DFT results

1. intermetallic Co3Ga in No. 221: SCAN+rVV10 D(E) averaged from about 0.4 eV below to about 0.4 eV above E_F 0.913 states/eV per atom, spin polarization near the Fermi level -69.31 %, largest atomic spin magnetic moment 1.540 μB